DFT results

r2SCAN with HSE06 band edges run on ZnAlAsSe (R3m), substitutional C impurity at the As site, growth conditions giving the lowest defect formation energy finished: E_form at the VBM (q = 0) = 2.44 eV, E_form at the VBM (q = -1) = 2.52 eV
r2SCAN with HSE06 band edges run on Pa3Rh3Sb4 (I-43d), substitutional Te impurity at the Sb site, growth conditions giving the lowest defect formation energy (remark: further charges may be stable) finished: E_form at the VBM (q = +1) = -0.47 eV, E_form at the VBM (q = 0) = 0.42 eV